Relaxed structures from a DFT study of an As dangling bond (backed by one As, one Ga and one In) near the interface of Al2O3 on As-terminated In0.5Ga0.5As(001)

They can include metastable forms and reference structures, such as a clean host or a free molecule. Learned potentials proposed many of the starting structures, and made any amorphous part.

A reaction's end (Al58As56Ga24H6In24O82), relaxed in r2SCAN:
250
Lattice="11.849 0 0 0 11.7451 0 -0.5169 -0.4714 31.2563" pbc="T T T"
As 1.06 0.86 0.189
As 4.103 4.7 0.191
As 7.899 2.049 0.278
As 7.978 7.649 0.278
As 10.56 4.794 0.376
H 5.2 5.725 0.438
As 0.592 6.454 0.457
As 3.404 9.323 0.605
As 9.357 9.634 0.761
In 11.69 2.732 1.577
In 5.687 8.659 1.597
Ga 2.642 11.435 1.606
In 5.662 2.925 1.683
Ga 8.364 -0.026 1.848
Ga 2.548 5.673 1.88
Ga 8.921 5.886 1.864
In 11.616 8.558 1.855
As 4.052 1.291 3.027
As 10.004 1.341 3.13
As 7.317 4.385 3.136
As 4.086 7.144 3.201
As 1.338 4.086 3.291
As 1.31 10.116 3.269
As 7.1 10.136 3.288
As 10.052 7.265 3.501
Ga 8.625 2.811 4.597
Ga 2.776 2.705 4.678
In 5.646 5.695 4.711
Ga 2.717 8.62 4.67
In 11.528 11.588 4.684
In 5.549 11.663 4.709
In 11.651 5.632 4.773
Ga 8.573 8.73 4.783
As 1.36 1.27 6.136
As 7.266 1.342 6.102
As 4.103 4.174 6.174
As 9.964 4.213 6.166
As 1.384 7.163 6.174
As 7.22 7.203 6.179
As 4.028 10.12 6.168
As 9.976 10.151 6.214
Ga 8.615 -0.11 7.618
In 11.619 2.761 7.606
Ga 2.736 5.68 7.609
Ga 8.614 5.73 7.616
In 11.606 8.634 7.635
In 5.707 2.754 7.667
In 5.652 8.686 7.659
Ga 2.687 11.563 7.65
As 4.089 1.276 9.111
As 10.011 1.31 9.076
As 1.357 4.246 9.077
As 7.275 4.272 9.113
As 4.074 7.151 9.078
As 9.986 7.177 9.098
As 1.345 10.101 9.122
As 7.277 10.162 9.097
Ga 2.733 2.784 10.539
Ga 8.677 2.8 10.528
In 5.706 -0.151 10.622
In 11.6 -0.149 10.567
In 5.652 5.721 10.593
In 11.578 5.684 10.557
Ga 2.718 8.595 10.555
Ga 8.64 8.688 10.566
As 1.345 1.361 11.999
As 7.327 1.388 12.027
As 1.321 7.145 12.017
As 7.26 7.207 12.019
As 4.135 10.024 12.001
As 4.082 4.215 12.065
As 10.035 4.183 12.056
As 10.029 10.141 12.051
Ga 2.755 -0.176 13.312
Ga 8.623 5.692 13.408
Ga 8.724 -0.036 13.489
Ga 2.638 5.649 13.492
In 11.624 8.641 13.517
In -0.197 2.773 13.612
In 5.762 2.826 13.568
In 5.713 8.625 13.613
As 4.11 1.225 14.792
As 1.394 10.234 14.827
As 3.974 7.091 14.944
As 9.937 7.121 14.873
As 7.381 10.258 14.896
As 10.102 1.317 15.15
As 1.363 4.226 15.149
As 7.294 4.402 15.062
Ga 2.825 8.844 16.28
Ga 8.753 8.762 16.314
In 5.6 -0.215 16.382
Ga 2.764 2.5 16.421
Ga 8.682 2.912 16.468
In 11.504 5.773 16.479
In -0.112 -0.247 16.636
In 5.499 5.704 16.585
As 0.729 7.958 17.504
As 6.562 7.959 17.509
H 8.413 0.303 17.726
As 2.111 0.559 17.795
As 7.311 1.346 17.771
As 4.559 3.489 17.752
As 10.612 9.444 17.928
As 4.645 9.583 17.869
As 9.989 4.494 18.241
H 1.046 7.658 18.956
Al 3.028 3.961 19.443
O 9.637 -0.226 19.728
O 1.43 4.678 19.744
O 6.902 5.903 19.816
Al -0.144 3.762 19.853
Al 6.943 7.856 19.899
O 0.027 1.976 19.966
Al 8.655 5.716 19.968
Al 1.598 1.068 20.093
Al 7.499 1.753 20.194
O 6.973 9.635 20.157
O 4.565 0.378 20.296
O 8.796 7.494 20.395
Al 10.435 1.06 20.498
O 9.167 2.344 20.515
Al 8.37 10.68 20.506
O 3.85 5.174 20.554
Al 5.668 10.845 20.614
O 2.77 2.506 20.653
O 6.139 2.814 20.701
Al 4.535 1.989 20.752
Al 5.504 5.762 20.875
O 7.167 0.177 20.957
Al 2.158 5.855 21.038
O 5.485 7.532 21.075
O 1.175 -0.099 21.302
O 2.666 7.532 21.396
O 11.167 3.898 21.571
O 8.772 4.969 21.596
O 0.418 6.41 21.591
Al 9.88 8.259 21.649
O -0.274 8.915 21.851
O 9.16 9.882 21.871
Al 9.379 3.335 22.008
Al 4.174 8.341 21.993
O 4.778 10.056 21.998
O 10.532 0.738 22.271
O 6.277 5.148 22.4
Al 1.114 7.87 22.383
Al 0.682 10.425 22.394
O 4.452 2.68 22.487
Al 6.222 3.347 22.455
O 2.008 4.765 22.491
O 7.839 2.57 22.643
Al 0.208 5.006 22.619
Al 2.739 3.2 22.744
Al 7.97 5.913 22.915
O 9.335 7.175 22.98
O 1.976 9.41 23.017
Al 9.771 10.854 23.222
O 1.266 2.416 23.318
Al 11.443 1.81 23.363
Al 4.853 11 23.56
O 5.946 0.77 23.738
O 10.149 2.996 23.663
O 4.147 7.735 23.696
O 11.44 10.755 23.839
O 8.525 0.048 24.018
Al 7.527 1.504 24.023
O 3.587 0.542 24.087
O 1.275 7.303 24.081
O 7.138 7.076 24.211
O 6.163 3.172 24.306
O -0.374 5.179 24.31
Al 4.686 1.963 24.417
O 8.366 4.867 24.382
O 6.193 10.03 24.353
Al 2.631 8.591 24.537
O 9.093 9.458 24.512
O 3.266 3.313 24.602
Al 8.85 7.738 24.609
Al 5.441 7.207 24.762
O 3.829 9.991 24.816
Al 10.004 4.275 24.895
O -0.01 1.394 25.05
Al 7.765 10.475 24.966
Al 6.73 4.646 25.1
Al 1.546 2.394 25.211
O 5.17 5.502 25.244
Al 0.879 6.064 25.306
Al -0.118 -0.306 25.465
Al 3.068 -0.273 25.63
O 7.945 1.669 25.828
Al 3.663 4.634 25.778
O 1.434 10.731 25.836
O 2.542 5.918 25.919
O 9.596 7.012 25.967
Al 5.36 9.87 25.969
O 4.993 1.983 26.245
O 1.026 3.726 26.215
O 2.504 1.319 26.268
O 5.373 8.112 26.293
O 2.316 8.445 26.29
O 9.908 3.445 26.448
O 10.353 0.015 26.558
Al 9.58 1.636 26.647
O 7.137 10.274 26.592
O 6.857 4.109 26.748
Al 6.603 2.344 26.769
O 0.363 6.693 26.899
O 4.442 11.124 26.863
O 11.249 9.276 27.139
Al 10.683 7.586 27.186
Al 1.225 9.59 27.276
O 3.585 3.89 27.423
Al 2.225 7.009 27.445
Al 3.553 2.075 27.498
Al 1.143 3.7 27.957
Al 5.264 7.647 28.028
Al 10.72 10.737 28.143
O 3.899 6.549 28.236
O 0.609 11.23 28.216
Al 9.735 3.739 28.291
Al 6.8 4.863 28.339
Al 7.711 10.089 28.26
O 9.41 1.981 28.409
O 6.932 2.082 28.449
O 6.652 6.605 28.375
O 8.414 8.54 28.461
O 1.91 2.192 28.587
O 1.843 8.474 28.614
Al 4.786 11.256 28.627
O -0.455 4.162 28.659
O 8.514 4.957 28.735
O 1.744 5.324 28.681
O 9.052 11.189 28.7
O 10.384 6.833 28.798
O 4.757 9.175 28.777
O 4.482 1.38 28.873
Al 3.669 4.915 28.956
Al 8.467 6.888 29.047
O 6.558 11.23 29.006
Al 8.032 0.855 29.216
O 5.461 4.145 29.234
O 3.048 11.066 29.213
Al 1.637 0.506 29.269
Al -0.028 5.801 29.273
Al 3.111 9.294 29.566
Al 5.682 2.388 29.706
O 11.12 9.776 29.757
H 10.461 9.186 30.15
H -0.415 10.416 30.483
H 8.882 9.553 30.566

A reaction's end (Al58As56Ga24H6In24O82), relaxed in r2SCAN:
250
Lattice="11.849 0 0 0 11.7451 0 -0.5169 -0.4714 31.2563" pbc="T T T"
As 7.909 2.376 0.113
As 4.073 4.657 0.174
As 8.006 7.637 0.32
As 1.885 1.524 0.376
As 10.56 4.735 0.367
H 5.126 5.748 0.395
As 0.546 6.434 0.473
As 3.419 9.256 0.605
Ga 8.678 0.354 1.209
As 9.03 9.656 1.371
In 11.743 2.701 1.58
In 5.652 8.426 1.555
Ga 2.733 11.387 1.603
In 5.619 2.906 1.661
Ga 2.51 5.584 1.872
Ga 8.943 5.803 1.883
In 11.563 8.46 2.024
As 4.234 1.139 3.069
As 10.044 1.263 3.071
As 7.325 4.311 3.135
As 4.077 7.01 3.206
As 7.363 9.658 3.225
As 1.367 10.057 3.243
As 1.418 3.964 3.327
As 10.124 7.018 3.62
Ga 8.686 2.766 4.565
In 5.905 11.553 4.582
Ga 2.887 2.559 4.678
In 5.672 5.6 4.728
Ga 2.796 8.555 4.654
In 11.557 11.471 4.656
In -0.037 5.477 4.865
Ga 8.671 8.428 4.939
As 4.233 10.049 6.047
As 1.415 1.149 6.108
As 7.426 1.257 6.114
As 4.156 4.062 6.19
As 10.046 4.091 6.19
As 1.484 7.111 6.2
As 10.041 10.025 6.223
As 7.244 7.009 6.293
In 11.702 2.632 7.621
Ga 2.808 5.594 7.626
Ga 2.819 11.459 7.574
Ga 8.723 11.525 7.647
In 5.782 2.636 7.65
Ga 8.686 5.574 7.677
In 11.685 8.548 7.663
In 5.705 8.598 7.681
As 4.153 1.177 9.096
As 10.095 1.205 9.11
As 7.334 4.132 9.144
As 1.411 4.16 9.078
As 4.138 7.063 9.1
As 10.05 7.083 9.109
As 1.464 10.02 9.093
As 7.339 10.076 9.104
Ga 2.791 2.696 10.53
Ga 8.74 2.688 10.561
In 5.719 5.624 10.601
In 11.636 5.594 10.573
Ga 2.78 8.511 10.57
Ga 8.699 8.6 10.573
In -0.143 11.492 10.567
In 5.762 11.507 10.629
As 1.403 1.291 12.006
As 7.367 1.301 12.049
As 1.368 7.07 12.026
As 7.309 7.131 12.023
As 4.184 9.95 12.016
As 10.09 10.066 12.043
As 4.125 4.136 12.064
As 10.08 4.103 12.071
Ga 2.804 11.502 13.324
Ga 8.664 5.621 13.418
Ga 8.777 -0.113 13.494
Ga 2.679 5.571 13.499
In -0.184 8.568 13.523
In -0.155 2.695 13.625
In 5.796 2.755 13.578
In 5.759 8.548 13.623
As 4.136 1.17 14.811
As 1.416 10.181 14.826
As 4.006 7.023 14.945
As 9.966 7.064 14.877
As 7.422 10.193 14.899
As 7.312 4.348 15.065
As 10.125 1.26 15.164
As 1.39 4.162 15.161
Ga 8.784 8.705 16.326
Ga 2.845 8.787 16.263
Ga 2.774 2.432 16.443
In 5.639 11.478 16.38
Ga 8.695 2.869 16.478
In 11.523 5.718 16.487
In 5.525 5.653 16.607
In -0.093 11.44 16.646
As 0.753 7.907 17.502
As 6.573 7.927 17.512
H 8.417 0.281 17.763
As 2.108 0.509 17.831
As 7.311 1.318 17.782
As 4.537 3.457 17.789
As 4.641 9.544 17.848
As 10.635 9.388 17.941
As 9.95 4.493 18.24
H 1.082 7.618 18.953
Al 2.978 4 19.434
O 9.606 -0.254 19.735
O 1.375 4.705 19.731
O 6.849 5.926 19.829
Al -0.19 3.769 19.856
Al 6.891 7.878 19.913
O -0.015 1.98 19.961
Al 8.604 5.735 19.963
Al 1.559 1.081 20.112
Al 7.467 1.766 20.209
O 6.917 9.658 20.161
O 4.543 0.417 20.271
O 8.742 7.51 20.408
Al 10.397 1.045 20.496
O 9.14 2.342 20.513
O 3.795 5.226 20.525
Al 8.323 10.689 20.529
O 2.727 2.543 20.637
Al 5.624 10.877 20.628
Al 4.504 2.038 20.699
O 6.117 2.845 20.687
Al 5.448 5.793 20.883
O 7.13 0.195 20.975
Al 2.091 5.911 21.012
O 5.424 7.562 21.087
O 1.12 -0.066 21.338
O 2.585 7.589 21.375
O 11.129 3.915 21.569
O 8.731 4.982 21.585
O 0.348 6.43 21.597
Al 9.812 8.271 21.672
O -0.354 8.938 21.85
O 9.079 9.885 21.904
Al 9.337 3.348 22.001
Al 4.094 8.378 21.987
O 4.691 10.094 21.981
O 10.491 0.721 22.265
Al 6.182 3.365 22.447
O 6.234 5.17 22.399
Al 1.034 7.898 22.39
Al 0.582 10.454 22.415
O 4.415 2.721 22.455
O 2.001 4.853 22.475
O 7.793 2.575 22.629
Al 0.188 5.012 22.63
Al 2.712 3.273 22.691
Al 7.933 5.917 22.91
O 9.245 7.205 23.01
O 1.879 9.44 23.03
O 1.203 2.56 23.221
Al 11.427 1.848 23.274
Al 9.677 10.823 23.284
O 10.108 2.992 23.642
Al 4.756 11.032 23.551
O 5.877 0.797 23.729
O 4.045 7.769 23.683
O 11.344 10.722 23.885
O 8.43 0.036 24.047
Al 7.471 1.516 24.014
O 3.509 0.574 24.07
O 1.169 7.343 24.097
O 6.118 3.209 24.3
O 11.408 5.205 24.311
O 7.052 7.021 24.27
O 6.066 10.03 24.327
Al 4.618 1.996 24.393
O 8.336 4.874 24.362
O 8.967 9.463 24.546
O 3.2 3.353 24.562
Al 2.515 8.626 24.562
Al 5.327 7.215 24.745
Al 8.76 7.739 24.658
O 3.71 10.023 24.813
O 0.06 1.388 24.894
Al 9.958 4.256 24.88
Al 7.62 10.469 24.98
Al 1.51 2.452 25.142
Al 6.663 4.733 25.054
O 5.057 5.513 25.205
Al 0.764 6.124 25.343
Al -0.139 -0.234 25.453
Al 2.974 -0.236 25.634
O 7.895 1.719 25.8
Al 3.556 4.674 25.754
O 2.439 5.965 25.929
O 1.352 10.773 25.921
O 9.521 7.101 26.044
Al 5.211 9.865 25.959
O 2.439 1.373 26.224
O 4.917 2.025 26.21
O 0.962 3.753 26.184
O 5.227 8.102 26.269
O 2.192 8.496 26.319
O 9.849 3.475 26.45
O 10.512 0.242 26.635
O 6.935 10.202 26.579
Al 9.482 1.677 26.704
Al 6.533 2.427 26.679
O 6.805 4.192 26.706
O 4.337 11.154 26.862
O 0.263 6.757 26.956
Al 10.582 7.694 27.286
O 3.511 3.92 27.392
O 11.122 9.38 27.391
Al 1.11 9.654 27.388
Al 3.477 2.109 27.46
Al 2.154 7.059 27.457
Al 1.074 3.712 27.93
Al 5.198 7.66 28.007
O 8.79 -0.403 28.202
O 3.832 6.57 28.233
Al 7.565 10.109 28.232
O 6.837 2.09 28.342
Al 9.673 3.81 28.288
Al 6.751 4.928 28.305
Al 10.618 11.005 28.306
O 9.324 2.08 28.446
O 6.6 6.662 28.387
O 0.615 11.181 28.396
O 1.843 2.205 28.54
O 11.338 4.207 28.64
O 8.328 8.615 28.569
Al 4.729 11.297 28.62
O 1.692 5.334 28.681
O 1.799 8.487 28.665
O 4.721 9.182 28.75
O 4.397 1.422 28.845
O 8.448 5.008 28.755
Al 3.598 4.932 28.922
O 10.31 6.859 28.858
Al 7.98 0.9 29.111
Al 8.418 6.956 29.099
O 6.461 11.256 29.077
O 5.403 4.194 29.179
Al -0.075 5.84 29.246
Al 1.662 0.527 29.31
O 3.057 11.069 29.279
Al 5.62 2.441 29.596
Al 3.105 9.296 29.573
O 10.332 -0.428 30.055
H 11.107 -0.223 30.599
H -0.498 9.372 30.61
H 0.065 8.883 30.664

A reaction's end (Al58As56Ga24H6In24O82), relaxed in r2SCAN:
250
Lattice="11.849 0 0 0 11.7451 0 -0.5169 -0.4714 31.2563" pbc="T T T"
As 1.058 0.859 0.189
As 4.102 4.7 0.191
As 7.899 2.049 0.278
As 7.978 7.649 0.278
As 10.56 4.794 0.376
H 5.2 5.724 0.438
As 0.592 6.454 0.457
As 3.404 9.323 0.605
As 9.357 9.634 0.759
In 11.689 2.732 1.577
In 5.687 8.659 1.597
Ga 2.641 11.435 1.607
In 5.662 2.924 1.683
Ga 8.364 -0.027 1.849
Ga 2.548 5.673 1.88
Ga 8.92 5.885 1.865
In 11.615 8.558 1.855
As 4.051 1.29 3.027
As 10.004 1.341 3.131
As 7.316 4.385 3.137
As 4.086 7.145 3.201
As 1.337 4.086 3.291
As 1.309 10.115 3.269
As 7.1 10.136 3.288
As 10.052 7.265 3.501
Ga 8.625 2.811 4.597
Ga 2.775 2.704 4.678
In 5.646 5.695 4.711
Ga 2.716 8.62 4.671
In 11.527 11.588 4.684
In 5.548 11.662 4.709
In 11.65 5.632 4.773
Ga 8.573 8.73 4.784
As 1.36 1.27 6.136
As 7.265 1.341 6.102
As 4.103 4.173 6.174
As 9.964 4.213 6.166
As 1.384 7.162 6.175
As 7.22 7.203 6.18
As 4.028 10.119 6.168
As 9.976 10.15 6.214
Ga 8.615 -0.111 7.618
In 11.619 2.761 7.606
Ga 2.736 5.68 7.609
Ga 8.613 5.729 7.616
In 11.605 8.634 7.635
In 5.707 2.754 7.667
In 5.652 8.685 7.659
Ga 2.686 11.563 7.65
As 4.089 1.275 9.111
As 10.011 1.31 9.075
As 1.357 4.246 9.077
As 7.275 4.271 9.113
As 4.074 7.151 9.078
As 9.986 7.177 9.098
As 1.345 10.101 9.122
As 7.277 10.161 9.097
Ga 2.733 2.783 10.539
Ga 8.677 2.8 10.528
In 5.706 -0.151 10.622
In 11.601 -0.149 10.567
In 5.652 5.721 10.592
In 11.578 5.684 10.557
Ga 2.718 8.595 10.555
Ga 8.64 8.687 10.566
As 1.345 1.361 11.999
As 7.327 1.387 12.027
As 1.321 7.145 12.017
As 7.26 7.207 12.019
As 4.135 10.023 12.001
As 4.082 4.215 12.065
As 10.035 4.182 12.056
As 10.029 10.14 12.051
Ga 2.755 -0.177 13.312
Ga 8.623 5.692 13.408
Ga 8.724 -0.036 13.489
Ga 2.638 5.649 13.492
In 11.624 8.641 13.517
In -0.197 2.772 13.612
In 5.762 2.826 13.568
In 5.713 8.624 13.613
As 4.11 1.225 14.793
As 1.394 10.234 14.827
As 3.974 7.09 14.944
As 9.937 7.12 14.873
As 7.381 10.258 14.896
As 10.102 1.317 15.149
As 1.363 4.226 15.149
As 7.294 4.401 15.062
Ga 2.825 8.843 16.28
Ga 8.752 8.762 16.313
In 5.6 -0.215 16.383
Ga 2.764 2.5 16.421
Ga 8.683 2.912 16.468
In 11.504 5.772 16.479
In -0.112 -0.247 16.635
In 5.499 5.703 16.585
As 0.728 7.959 17.504
As 6.562 7.958 17.509
H 8.414 0.304 17.727
As 2.111 0.559 17.795
As 7.311 1.346 17.771
As 4.559 3.488 17.753
As 10.611 9.444 17.928
As 4.645 9.583 17.869
As 9.989 4.494 18.241
H 1.045 7.659 18.955
Al 3.028 3.962 19.443
O 9.637 -0.225 19.728
O 1.43 4.679 19.744
O 6.902 5.904 19.816
Al -0.144 3.762 19.853
Al 6.943 7.857 19.899
O 0.027 1.977 19.967
Al 8.655 5.717 19.968
Al 1.598 1.068 20.093
Al 7.499 1.753 20.194
O 6.973 9.636 20.157
O 4.565 0.378 20.296
O 8.796 7.494 20.395
Al 10.435 1.061 20.498
O 9.167 2.345 20.515
Al 8.369 10.68 20.506
O 3.85 5.175 20.554
Al 5.668 10.845 20.614
O 2.77 2.507 20.653
O 6.139 2.814 20.701
Al 4.534 1.989 20.752
Al 5.504 5.762 20.875
O 7.167 0.178 20.957
Al 2.158 5.855 21.038
O 5.485 7.532 21.075
O 1.175 -0.098 21.303
O 2.666 7.533 21.396
O 11.167 3.898 21.571
O 8.772 4.97 21.596
O 0.418 6.41 21.591
Al 9.88 8.259 21.649
O -0.275 8.916 21.85
O 9.159 9.883 21.871
Al 9.379 3.336 22.008
Al 4.174 8.342 21.993
O 4.778 10.057 21.998
O 10.532 0.738 22.272
O 6.277 5.149 22.401
Al 1.114 7.871 22.382
Al 0.682 10.426 22.394
O 4.452 2.681 22.488
Al 6.222 3.347 22.455
O 2.008 4.766 22.491
O 7.839 2.57 22.643
Al 0.208 5.007 22.619
Al 2.739 3.201 22.745
Al 7.97 5.913 22.915
O 9.335 7.175 22.98
O 1.976 9.411 23.017
Al 9.771 10.854 23.222
O 1.266 2.417 23.318
Al 11.443 1.81 23.363
Al 4.853 11 23.56
O 5.946 0.77 23.739
O 10.149 2.996 23.663
O 4.146 7.736 23.696
O 11.44 10.756 23.839
O 8.525 0.049 24.018
Al 7.526 1.505 24.024
O 3.587 0.542 24.087
O 1.275 7.305 24.08
O 7.137 7.076 24.211
O 6.163 3.173 24.306
O -0.374 5.18 24.311
Al 4.686 1.963 24.418
O 8.366 4.868 24.382
O 6.193 10.03 24.353
Al 2.631 8.592 24.537
O 9.093 9.458 24.511
O 3.266 3.313 24.602
Al 8.85 7.739 24.61
Al 5.44 7.207 24.762
O 3.829 9.992 24.816
Al 10.004 4.275 24.895
O -0.009 1.394 25.05
Al 7.765 10.476 24.966
Al 6.73 4.647 25.1
Al 1.545 2.394 25.211
O 5.169 5.502 25.244
Al 0.878 6.066 25.306
Al -0.118 -0.306 25.465
Al 3.068 -0.273 25.63
O 7.945 1.67 25.829
Al 3.663 4.634 25.778
O 1.434 10.731 25.836
O 2.541 5.918 25.919
O 9.596 7.013 25.968
Al 5.36 9.87 25.969
O 4.993 1.984 26.246
O 1.025 3.725 26.216
O 2.504 1.319 26.268
O 5.373 8.112 26.293
O 2.317 8.446 26.29
O 9.908 3.445 26.448
O 10.354 0.016 26.559
Al 9.58 1.637 26.648
O 7.137 10.274 26.592
O 6.857 4.11 26.748
Al 6.603 2.345 26.769
O 0.362 6.694 26.898
O 4.442 11.124 26.863
O 11.249 9.277 27.139
Al 10.682 7.587 27.187
Al 1.225 9.59 27.276
O 3.585 3.89 27.424
Al 2.225 7.009 27.445
Al 3.553 2.076 27.499
Al 1.142 3.7 27.957
Al 5.264 7.648 28.028
Al 10.72 10.737 28.144
O 3.898 6.549 28.235
O 0.609 11.23 28.216
Al 9.735 3.739 28.292
Al 6.8 4.864 28.339
Al 7.712 10.09 28.26
O 9.41 1.981 28.41
O 6.932 2.083 28.449
O 6.652 6.606 28.374
O 8.416 8.541 28.461
O 1.91 2.192 28.588
O 1.843 8.475 28.614
Al 4.786 11.257 28.627
O -0.455 4.162 28.66
O 8.514 4.958 28.736
O 1.744 5.325 28.681
O 9.052 11.189 28.701
O 10.384 6.833 28.799
O 4.757 9.175 28.777
O 4.482 1.38 28.874
Al 3.668 4.915 28.956
Al 8.467 6.889 29.047
O 6.558 11.231 29.006
Al 8.032 0.856 29.216
O 5.461 4.146 29.234
O 3.049 11.067 29.213
Al 1.637 0.506 29.27
Al -0.028 5.801 29.274
Al 3.111 9.294 29.566
Al 5.682 2.389 29.706
O 11.122 9.775 29.756
H 10.469 9.177 30.149
H -0.415 10.412 30.485
H 8.881 9.557 30.565
